crystal  symmetry  case  theory  remark  result
acid hydrolysis reaction of Si(OH)3-OGa(OH)2(H2O) with H3O⁺ (aqueous Si–O cleavage, Ga silicate cluster model)  -  plus 3 explicit H2O, etchant conc. 1 M, proceeding associatively  r2SCAN-D4/SMD//B3LYP-D4  this method missed its lab check; includes the metal's uptake of water; the metal may hold too few waters; forms with a further bridge, which can be much lower, were left out  Gibbs free energy of the second intermediate (adduct) relative to the separated reactants at 25 °C 17.3 kJ mol⁻¹; ΔG‡ for Si-O bond cleavage via TS3 measured from the separated reactants at 25 °C 33.7 kJ mol⁻¹; free energy of the product complex with respect to the isolated reactants at 25 °C -4.9 kJ mol⁻¹
ZB InP  -  antisite In on the P sublattice (In_P), μ_tot(q = 0) = 2 μB, μ_tot(q = -1) = 1 μB  DD-r2SCAN  -  trap level E_t − E_v (0/-1) 1.02 eV; trap depth E_c − E_t (0/-1) 0.46 eV
trimethylsilylated α-cristobalite SiO2(101) (2.4 OSiMe3/nm², 2.4 OH/nm²)  -  band of the Si-C stretch of CH3 bonded to Si (one mode per cell) at the reacting site after the step O-H* + HfCl4 → O-HfCl3* + HCl, lateral cell size 1.6 nm²  rev-vdW-DF2  not checked against measurements; one of several forms of this termination; the product may have lower forms; less sure, as it couples to atoms that were held  infrared intensity per cell for polarization perpendicular to the surface 0.0 km/mol
OH-terminated α-Al2O3(0001) with 15.3 bridging OH nm⁻²  -  band of the O-H stretch of weakly hydrogen-bonded OH bonded to two Al (one mode per cell) at the reacting site after the step O-H* + MoOCl4 → O-MoOCl3* + HCl, lateral cell size 1.4 nm²  r2SCAN+rVV10  such values missed their lab check in r2SCAN+rVV10; the product may have lower forms  harmonic vibrational frequency 3707 cm^-1; harmonic wavenumber with deuterium substituted for hydrogen 2699 cm^-1
Zn in place of one Ti atom 0.2 Å below the TiN(100) surface  -  -  r2SCAN+rVV10 on rescaled rev-vdW-DF2 geometries  the same calculation in rev-vdW-DF2 missed its lab check on pure metals; run without spin, though it may be magnetic  Zn_Ti defect formation energy with chemical potentials from solid Zn and solid Ti 3.52 eV; seg. energy (ref. like site at depth 4.2 Å, negative favors this site) -0.47 eV
AlN  P6_3mc  (10-10) cleavage through a layer of substitutional Ca on Al sites, wurtzite, 1.62 Ca atoms/nm² (1 per 4 primitive surface cells), charge-neutral supercell, cleaved across an interlayer spacing of 1.79 Å, both faces terminated by Al and N  r2SCAN  -  maximum local magnetic moment at large rigid separation 0.49 μB
non-crystalline In–Ga–Zn oxide with [In]:[Ga]:[Zn] = 2:1:2  -  O atom (bonded to 1 In and 3 Zn; 3.64 Å from the defect) at an O vacancy holding one H (charge +1; as H on metal; the missing O was bonded to 2 Ga and 1 Zn; nearest metals Ga at 1.7 Å, Zn at 2.1 Å, Ga at 2.8 Å, Zn at 2.9 Å and In at 3.4 Å)  r2SCAN  such values missed their lab check; a learned potential made the glass; includes a lasting rearrangement of the glass  ¹⁷O quadrupolar coupling constant C_Q 2.40 MHz; EFG tensor asymmetry 0.77
a parallel bilayer of CdI2-type CaCl2 in AbC AbC stacking  -  sites lettered from the bottom, anions in capitals  HSE06 on r2SCAN+rVV10 geometries  not checked against measurements  computed band gap E_g 7.09 eV
adsorbate-free Ru(0001)  -  band of the C-H stretch of CH3 bonded to N (the lower in wavenumber of 2 such; 2 modes per cell) at the reacting site before the step NMe2* → NMe* + CH3* (earlier: NMe2 is adsorbed alone), lateral cell size 1.0 nm²  PBEsol  -  average length of the stretching bonds 1.130 Å
β-Si3N4(0001) with surface densities of 6.0 nm⁻² for NH2 and 6.0 nm⁻² for NH  -  band of the C-C stretch of CH3 bonded to C (mixed with the skeletal bend at C bonded to three C and Hf; one mode per cell) at the reacting site after the step N-H* + Hf(MeCp)2Me(OMe) → N-Hf(MeCp)2(OMe)* + CH4, lateral cell size 1.5 nm²  rev-vdW-DF2  not checked against measurements; the product may have lower forms  infrared intensity per cell for polarization perpendicular to the surface 0.4 km/mol
rhombohedral BaTiO3  -  P on the O site (P_O)  r2SCAN with HSE06 band edges  this method missed its lab check on levels  ZPL (h⁺ capture at q = -1) 2.59 eV; d_FC (hole capture, initial charge state -1) 0.75 eV; mean energy of the phonons coupled to hole capture by a centre of charge -1 62 meV; Huang–Rhys factor S (lower bound, hole capture, q = -1) 12.2; classical hole capture barrier from the configuration coordinate diagram (initial charge -1) 1.11 eV; emission FWHM at 300 K for hole capture in charge state -1 0.56 eV
orthorhombic SrBi2Ta2O9  Cmc2_1  Pt on the Ta site (Pt_Ta), each chemical potential set to the energy per atom of the pure element  HSE06  an unsure finite-size correction; a hybrid suits this metal reservoir poorly; not checked against measurements  defect formation energy at the valence band maximum (q = +5) 7.72 eV
protonolysis reaction WOCl4(g) + CH3CH2OH(g) → WO(CH3CH2O)Cl3(g) + HCl(g)  -  -  PW6B95-D3(BJ)//ωB97X-D3(BJ)  the same calculation in ωB97M-V missed its lab check on transition metals' reaction enthalpies  reaction enthalpy ΔH_r (298 K) -34.1 kJ mol⁻¹
IrF6(ads) on CH3-precovered Ir(211) with a CH3 areal density of 6.4 × 10^14 cm⁻²  -  simulation cell of 1.09 nm² in the surface plane  RPBE//rev-vdW-DF2  the same calculation in rev-vdW-DF2 missed its lab check on clean surfaces; an adsorbed state may be short-lived; it binds differently on the clean surface  ΔE_ads relative to the clean surface (positive = weaker adsorption) 1.11 eV
W2C  P-31m  Os on W's site  r2SCAN  -  q_Bader(Os) -0.03 e; atomic magnetic moment of osmium 0 μB; V_rel -0.8 Å3; minimum Os-C distance 2.04 Å
amorphous InGaO_x (In/Ga = 2/1)  -  O atom (bonded to 1 In and 2 Ga at 1.83 to 2.12 Å), quenched, defect-free, sample ID 3  LAK on r2SCAN geometries  such values missed their lab check; a learned potential made the glass  ¹⁷O quadrupolar coupling constant C_Q 4.44 MHz
SrTiO3  Pm-3m  cleavage along the (100) plane, cubic perovskite structure, cleaved across a 1.95 Å interlayer gap, exposing an Sr,O layer on one surface and an Ti,O layer on the opposite surface  r2SCAN  in r2SCAN the structure is unstable, or nearly so, even before it's strained; on a k-mesh that may miss the band edges  computed E_g with the two halves rigidly pulled apart by 0.15 Å 2.10 eV; computed E_g with the two halves rigidly pulled apart by 0.3 Å 1.95 eV; computed E_g with the two halves rigidly pulled apart by 0.45 Å 1.83 eV; computed E_g with the two halves rigidly pulled apart by 0.6 Å 1.74 eV; computed E_g with the two halves rigidly pulled apart by 0.8 Å 1.65 eV; computed E_g with the two halves rigidly pulled apart by 1.05 Å 1.58 eV
hydroxylated m-HfO2(-111) surface (OH coverage: 2.3 nm⁻² terminal, 2.3 nm⁻² bridging)  -  band of the antisymmetric Si-Cl stretch of Cl bonded to Hf and Si (mixed with the antisymmetric Hf-O stretch of O bonded to three Hf and Si; antisymmetric Hf-O stretch of OH bonded to two Hf; one mode per cell) at the reacting site after the step O-H* + SiCl4 → O-SiCl3* + HCl, lateral cell size 1.3 nm²  PBEsol  the product may have lower forms  average length of the stretching bonds 2.178 Å
Si(100)-(2×1) with coadsorbed OH and H (one pair per dimer, all OH along one edge of the dimer row)  -  band of the bend of SiH bonded to three Si (2 modes per cell) at the reacting site after the step O-H* + O-HfCl3* → (O)2HfCl2* + HCl (earlier: HfCl4 binds at O-H and loses Cl as HCl), lateral cell size 1.2 nm²  PBEsol  not checked against measurements; the product may have lower forms  infrared intensity per cell for polarization perpendicular to the surface 0.6 km/mol
P at the coincidence interface of Ru(0001) with TiN(001)  -  one solute atom per 1.01 nm², matched at 16:11 surface cells, rotated by 4.3°, TiN strained by 3.1% and -0.2%  r2SCAN  not checked against measurements; an idealized interface, with no sites tried inside the TiN  surface segregation energy E_seg^surf relative to substitution in bulk Ru, solute on the TiN fracture surface (negative if bound) -0.50 eV
monoclinic ZrO2  P21/c  N on O's site next to Si on Zr's site, charge +2, spin 1/2, on the O site with 3 Zr at a mean 2.09 Å, about C1 symmetry, nucleus: O with 1 N at 1.36 Å and 2 Zr at 2.08 to 2.20 Å, 1.36 Å from the atom with the most spin  DD-PBE0 on HSE06 geometries  -  a_iso(¹⁷O) -17.0 MHz; anisotropic ¹⁷O hyperfine coupling constant b (A∥ = a + 2b) -31.9 MHz; ¹⁷O C_Q -10.6 MHz; net spin within the atom's Voronoi cell 0.178 electrons
tetragonal (P42/nmc) Hf0.5Zr0.5O2 with Zn on 6.25% of the cation sites and W on 6.25% of the cation sites  -  stress-free, one quasi-random Hf14Zr14Zn2W2O64 cell  HSE06  the same calculation in r2SCAN+rVV10 missed its lab check; the tetragonal cell is distorted, and is tetragonal only on average; the cell is held, and may deform if free; linear only in small fields; functionals disagree widely  mean static dielectric constant at fixed strain 29.9; smallest principal value of ε_r^S (static) 18.8; intermediate principal static κ at fixed strain 30.2; highest principal static k value at fixed strain 40.7
second intermediate in the aqueous cleavage of the Si-Si bond of Si(OH)2-Si on an edge of a ten-atom cage cut from silicon and capped with H, as on a (100) face (a cluster model of silicon) by F⁻ with NH4⁺  -  3 further explicit waters, etchant at 1 mol/L, its parts already together, associative path; at this point: with the bond broken and a new group on the center  ωB97M-V/SMD//B3LYP-D4  -  partial charge on the central Si from IAO population analysis 1.58 e; partial charge on the leaving silicon from intrinsic atomic orbital analysis -0.41 e; Si–F Wiberg index for the newly created bond 0.61
amorphous In-Zn oxide (In:Zn = 1:1)  -  O atom (bonded to 3 In; 3.90 Å from the defect) at interstitial H (charge +1; as a hydroxyl; nearest metals Zn at 2.5 Å, Zn at 2.5 Å, In at 2.7 Å, In at 3.0 Å and In at 3.0 Å)  HSE06 on r2SCAN geometries  such values missed their lab check; a learned potential made the glass  ¹⁷O quadrupolar coupling constant C_Q 3.85 MHz